First-principles data

crystal  case  method  remark  result
a bilayer of WSSe (Se-W-S from the bottom) on WSSe (S-W-Se from the bottom) in AbA BcB stacking  sites lettered from the bottom, anions in capitals  rev-vdW-DF2  not checked against measurements; sensitive to the choice of valence shells  vdW gap d_vdW (atomic plane to atomic plane) 3.238 Å
hydroxylated m-HfO₂(1̄11) (2.3 terminal OH and 2.3 μ-OH per nm²)  band of the O-H stretch of hydrogen-bonded OH bonded to two Hf (the lower in wavenumber of 2 such; one mode per cell) at the reacting site after the step O-H* + Hf(OMe)4 → O-Hf(OMe)3* + MeOH, lateral cell size 1.3 nm²  r²SCAN+rVV10  such values missed their lab check in r2SCAN+rVV10; the product may have lower forms  vibrational frequency in the harmonic approximation 3258 cm^-1; harmonic band position after H → D exchange 2375 cm^-1
single O atom bound to the Rh(111) slab already carrying 1.9 C2H5C5H4 fragments per nm²  simulation cell of 1.57 nm² in the surface plane  r²SCAN+rVV10//rev-vdW-DF2  the same calculation in rev-vdW-DF2 missed its lab check on clean surfaces; the slab's lower magnetic state isn't used  ΔE_form (ref. H₂O(g) and H₂(g)) 0.26 eV
Ca-doped polar orthorhombic ZrO₂ (Pca2₁) with Ca on 3.12% of cation sites and charge-compensating vacancies on 1.56% of O sites  +1% biaxially strained (001) film, disorder represented by a single Zr₃₁CaO₆₃ SQS, concerted polarization flip via Pbcm as the oxygens pass between cations from one side of their plane to the other  DFT-LDA  the same calculation in r2SCAN+rVV10 missed its lab check; real films switch at far lower fields  homogeneous-switching coercive field from the path's steepest slope, forward 15.2 MV/cm; intrinsic E_c from the steepest slope of the path (backward) 15.2 MV/cm
gas-phase dissociation SH(NMe2)⁻ (in loosely held pieces) → SH + NMe2⁻  -  ωB97M-V//ωB97X-D3(BJ)  not checked against measurements  ΔE_diss(0 K) 2.19 eV
formation of separated SeBr⁻ and NH₂ from the weakly bound fragment complex SeBr(NH₂)⁻ in the gas phase  -  ωB97M-V//ωB97X-D3(BJ)  not checked against measurements  ΔE_diss(0 K) 1.96 eV
initially bare TiN(100), after adsorbing 16.8 F per nm²  removal of one surface atom as NF3(g), 0.71 nm² cell  rev-vdW-DF2//r²SCAN+rVV10  not checked against measurements; a rebuilt layer, which a real surface needn't reach; an upper bound; the slab may be too thin  energy of removal at the most favourable site found, using surface ligands where any are needed 14.55 eV
appearance of Br⁺ from gas-phase HBr under electron impact (co-products: H + 2 e⁻)  -  r²SCAN-D4//ωB97X-D3(BJ)  not checked against measurements  thermodynamic energy threshold E_thr at 0 K 15.50 eV